Computed values

We ran r2SCAN meta-GGA on Ge on Si's site near the interface of pseudomorphic Si0.75Ge0.25 on Si(001) (0.7 Å on the Si side of interface 1, site bonded to 4 Si atoms) (remark: one site in one model; shallow levels aren't counted) and found that its stable charge state q for E_F anywhere in the Si0.75Ge0.25 band gap is 0.00 e.
When a Si dangling bond (backed by three O) with added Cl near the interface of SiO2 on Si0.75Ge0.25(001) strained to Si (3.6 Å into the amorphous SiO2 from interface 2) is calculated with HISS (remark: one site in one model; shallow levels aren't counted; a lower structure may be missing), the stable charge state q for E_F anywhere in the Si0.75Ge0.25 band gap is 0.00 e.